Sc8PSe4S3 (space group R-3m, no. 166) by r2SCAN meta-GGA -> spectral reflectance R(λ) at 450 nm 13 %, spectral reflectance R(λ) at 550 nm 35 %, spectral reflectance R(λ) at 633 nm 53 %, spectral reflectance R(λ) at 650 nm 56 %
Sr5Cu4 (space group P63/mcm, no. 193) by r2SCAN meta-GGA -> spectral reflectance R(λ) at 450 nm 43 %, spectral reflectance R(λ) at 550 nm 56 %, spectral reflectance R(λ) at 633 nm 70 %, spectral reflectance R(λ) at 650 nm 70 %
InNbS2 (space group P-6m2) by r2SCAN meta-GGA -> spectral reflectance R(λ) at 450 nm 51 %, spectral reflectance R(λ) at 550 nm 42 %, spectral reflectance R(λ) at 633 nm 37 %, spectral reflectance R(λ) at 650 nm 38 %
Zr2V2C3 (space group C2/m, no. 12) by r2SCAN meta-GGA -> spectral reflectance R(λ) at 450 nm 45 %, spectral reflectance R(λ) at 550 nm 50 %, spectral reflectance R(λ) at 633 nm 49 %, spectral reflectance R(λ) at 650 nm 49 %
TaPd8Zn2 (space group C2/m) by r2SCAN meta-GGA -> spectral reflectance R(λ) at 450 nm 62 %, spectral reflectance R(λ) at 550 nm 60 %, spectral reflectance R(λ) at 633 nm 60 %, spectral reflectance R(λ) at 650 nm 60 %
Ru3AlGe2 (space group P4/mmm, no. 123) by r2SCAN meta-GGA -> spectral reflectance R(λ) at 450 nm 49 %, spectral reflectance R(λ) at 550 nm 43 %, spectral reflectance R(λ) at 633 nm 37 %, spectral reflectance R(λ) at 650 nm 35 %
Y6InAs2Se3 (space group C2/m, no. 12) by r²SCAN+rVV10 -> spectral reflectance R(λ) at 450 nm 31 %, spectral reflectance R(λ) at 550 nm 28 %, spectral reflectance R(λ) at 633 nm 31 %, spectral reflectance R(λ) at 650 nm 33 %
La2Ni4AlGe3 (space group P-4m2, no. 115) by r2SCAN meta-GGA -> spectral reflectance R(λ) at 450 nm 41 %, spectral reflectance R(λ) at 550 nm 46 %, spectral reflectance R(λ) at 633 nm 50 %, spectral reflectance R(λ) at 650 nm 51 %
YNi5Sn2 (space group Immm, no. 71) by r2SCAN meta-GGA -> spectral reflectance R(λ) at 450 nm 43 %, spectral reflectance R(λ) at 550 nm 48 %, spectral reflectance R(λ) at 633 nm 56 %, spectral reflectance R(λ) at 650 nm 58 %
Co4PdS8 (space group C2/m, no. 12) by r2SCAN meta-GGA -> spectral reflectance R(λ) at 450 nm 47 %, spectral reflectance R(λ) at 550 nm 44 %, spectral reflectance R(λ) at 633 nm 45 %, spectral reflectance R(λ) at 650 nm 45 %
Ag6Au5Zn (space group Immm, no. 71) by r2SCAN meta-GGA -> spectral reflectance R(λ) at 450 nm 55 %, spectral reflectance R(λ) at 550 nm 85 %, spectral reflectance R(λ) at 633 nm 92 %, spectral reflectance R(λ) at 650 nm 93 %
Zr2Ni4AlSi3 (space group P-4m2, no. 115) by r2SCAN meta-GGA -> spectral reflectance R(λ) at 450 nm 44 %, spectral reflectance R(λ) at 550 nm 43 %, spectral reflectance R(λ) at 633 nm 47 %, spectral reflectance R(λ) at 650 nm 47 %
MgAg6Ga (space group P4/mmm, no. 123) by r2SCAN meta-GGA -> spectral reflectance R(λ) at 450 nm 66 %, spectral reflectance R(λ) at 550 nm 78 %, spectral reflectance R(λ) at 633 nm 83 %, spectral reflectance R(λ) at 650 nm 83 %
Sr3Au8Sn3 (space group Pnnm, no. 58) by r2SCAN meta-GGA -> spectral reflectance R(λ) at 450 nm 54 %, spectral reflectance R(λ) at 550 nm 60 %, spectral reflectance R(λ) at 633 nm 61 %, spectral reflectance R(λ) at 650 nm 62 %
SrMg2Zn2Ga2 (space group R-3m, no. 166) by r2SCAN meta-GGA -> spectral reflectance R(λ) at 450 nm 61 %, spectral reflectance R(λ) at 550 nm 58 %, spectral reflectance R(λ) at 633 nm 50 %, spectral reflectance R(λ) at 650 nm 49 %
Ca2GaBi4 (space group I4/mmm, no. 139) by r²SCAN+rVV10 -> spectral reflectance R(λ) at 450 nm 69 %, spectral reflectance R(λ) at 550 nm 73 %, spectral reflectance R(λ) at 633 nm 73 %, spectral reflectance R(λ) at 650 nm 73 %
NbWMo2 (space group Fm-3m, no. 225) by r2SCAN meta-GGA -> spectral reflectance R(λ) at 450 nm 58 %, spectral reflectance R(λ) at 550 nm 53 %, spectral reflectance R(λ) at 633 nm 58 %, spectral reflectance R(λ) at 650 nm 60 %
SrNbGe3 (space group P63/mmc, no. 194) by r2SCAN meta-GGA -> spectral reflectance R(λ) at 450 nm 49 %, spectral reflectance R(λ) at 550 nm 47 %, spectral reflectance R(λ) at 633 nm 53 %, spectral reflectance R(λ) at 650 nm 53 %
Ba2AgO2F2 (space group I4/mmm, no. 139) by r2SCAN meta-GGA -> spectral reflectance R(λ) at 450 nm 5 %, spectral reflectance R(λ) at 550 nm 7 %, spectral reflectance R(λ) at 633 nm 20 %, spectral reflectance R(λ) at 650 nm 22 %
La4O2Se3 (space group C2/m, no. 12) by r2SCAN meta-GGA -> spectral reflectance R(λ) at 450 nm 16 %, spectral reflectance R(λ) at 550 nm 12 %, spectral reflectance R(λ) at 633 nm 11 %, spectral reflectance R(λ) at 650 nm 12 %
LaHfZn2 (space group P4/mmm, no. 123) by r2SCAN meta-GGA -> spectral reflectance R(λ) at 450 nm 59 %, spectral reflectance R(λ) at 550 nm 52 %, spectral reflectance R(λ) at 633 nm 53 %, spectral reflectance R(λ) at 650 nm 54 %
Y2MnCo3 (space group P63/mmc) by r2SCAN meta-GGA -> spectral reflectance R(λ) at 450 nm 56 %, spectral reflectance R(λ) at 550 nm 57 %, spectral reflectance R(λ) at 633 nm 59 %, spectral reflectance R(λ) at 650 nm 60 %
Ca3Mg7Zn4 (space group C2/m, no. 12) by r2SCAN meta-GGA -> spectral reflectance R(λ) at 450 nm 69 %, spectral reflectance R(λ) at 550 nm 75 %, spectral reflectance R(λ) at 633 nm 80 %, spectral reflectance R(λ) at 650 nm 80 %
La4Co3Al16 (space group P4/mmm, no. 123) by r2SCAN meta-GGA -> spectral reflectance R(λ) at 450 nm 56 %, spectral reflectance R(λ) at 550 nm 57 %, spectral reflectance R(λ) at 633 nm 54 %, spectral reflectance R(λ) at 650 nm 54 %
Sr3Au4Zn4 (space group Immm, no. 71) by r2SCAN meta-GGA -> spectral reflectance R(λ) at 450 nm 62 %, spectral reflectance R(λ) at 550 nm 61 %, spectral reflectance R(λ) at 633 nm 66 %, spectral reflectance R(λ) at 650 nm 68 %
Sr2Au2Al (space group C2/c, no. 15) by r2SCAN meta-GGA -> spectral reflectance R(λ) at 450 nm 62 %, spectral reflectance R(λ) at 550 nm 67 %, spectral reflectance R(λ) at 633 nm 67 %, spectral reflectance R(λ) at 650 nm 67 %
YB (space group Cmcm, no. 63) by r²SCAN+rVV10 -> spectral reflectance R(λ) at 450 nm 36 %, spectral reflectance R(λ) at 550 nm 43 %, spectral reflectance R(λ) at 633 nm 48 %, spectral reflectance R(λ) at 650 nm 49 %
La2NiPtP2 (space group P-6m2) by r2SCAN meta-GGA -> spectral reflectance R(λ) at 450 nm 34 %, spectral reflectance R(λ) at 550 nm 43 %, spectral reflectance R(λ) at 633 nm 40 %, spectral reflectance R(λ) at 650 nm 40 %
RuIrCu (space group P4/nmm, no. 129) by r2SCAN meta-GGA -> spectral reflectance R(λ) at 450 nm 73 %, spectral reflectance R(λ) at 550 nm 70 %, spectral reflectance R(λ) at 633 nm 72 %, spectral reflectance R(λ) at 650 nm 72 %
Y2Cu7Al (space group P-4m2) by r2SCAN meta-GGA -> spectral reflectance R(λ) at 450 nm 49 %, spectral reflectance R(λ) at 550 nm 63 %, spectral reflectance R(λ) at 633 nm 74 %, spectral reflectance R(λ) at 650 nm 75 %
SrIrCuGe2 (space group I-4m2, no. 119) by r2SCAN meta-GGA -> spectral reflectance R(λ) at 450 nm 43 %, spectral reflectance R(λ) at 550 nm 31 %, spectral reflectance R(λ) at 633 nm 41 %, spectral reflectance R(λ) at 650 nm 48 %
tetra-auricupride (CuAu) by r2SCAN meta-GGA -> spectral reflectance R(λ) at 450 nm 51 %, spectral reflectance R(λ) at 550 nm 63 %, spectral reflectance R(λ) at 633 nm 71 %, spectral reflectance R(λ) at 650 nm 74 %